Computed values

amorphous In-Ga-Zn-O (In:Ga:Zn = 5:1:6), O atom (bonded to 2 In and 2 Zn; to 3 In and 1 Zn without the defect; 3.22 Å from the defect) at interstitial H (charge -1; as a hydroxyl; nearest metals Zn at 2.3 Å, Zn at 2.4 Å, Zn at 2.5 Å, In at 2.9 Å and Zn at 2.9 Å) | r2SCAN (remark: not checked against measurements; a learned potential made the glass; it may ionize in a larger cell; metals trap two of the electrons, and in HSE06 such forms are almost never as stable as charge +1; includes a lasting rearrangement of the glass; without the cell's charged background, about 0.2 eV higher per unit of positive charge; with the core hole its sign may differ) | initial-state O 1s binding-energy shift (relative to its element's mean in the defect-free film): -0.10 eV | initial-state O 1s binding-energy shift (relative to the same atom without the defect): 0.28 eV
adsorbed antimony cluster of 4 atoms on the clean W-terminated WC(0001) surface, most stable configuration found, no reaction with the surface | RPBE (remark: the same calculation in r2SCAN+rVV10 missed its lab check; a larger cell may hold a lower, longer shape) | binding energy per atom against isolated adatoms (positive if bound): 0.05 eV | energy to detach one atom as an isolated adatom: 0.04 eV | binding energy per atom against free atoms (positive if bound): 3.90 eV | energy to split into adsorbed clusters of 2 and 2 atoms: 0.31 eV